At the r2SCAN meta-GGA level, hexagonal Zr3TaC2N2 (P-6m2) shows a volume of 12.0 Å³/atom.
According to GGA-PBEsol, trigonal B4N3As (P3m1) (+2.4% biaxial strain in the (0001) plane) has a basal-plane resistivity due to electron-phonon scattering at 300 K of 44.89 uOhm cm, a phonon contribution to the c-axis resistivity at 300 K of 138.0 uOhm cm and an average distance an electron travels between collisions at 300 K of 4.487 nm.
At the r2SCAN+D3(BJ)-ATM level, monoclinic Mo4W5 (C2/m) shows a volume of 15.7 Å³/atom.
According to evGW0@r2SCAN, KAuSe (Pnma) has a calculated E_g of 3.36 eV.
At the r2SCAN meta-GGA level, rhombohedral V2NbS3 (R32) shows a volume of 14.1 Å³/atom.
According to PET-OMat-S (machine-learned potential), tetragonal GaCuMg2Se4 (I-42m) (+0.8% uniaxial strain along [110]) has a volume of 24.8 Å³/atom.
According to PET-MAD-S 1.6 (machine-learned potential), CaY2Au3 (P4/mmm) has a single-crystal elastic constant C44 of 24.05 GPa, a Poisson's ratio (Hill) of 0.313, an isotropic aggregate V_P of 3.232 km/s, a transverse acoustic velocity v_T in polycrystalline form of 1.687 km/s and a Θ_D (elastic) of 196.1 K.
At the r2SCAN meta-GGA level, tetragonal PbLiTeF (P4/nmm) (at 6 GPa) shows a static dielectric constant κ of 32.5.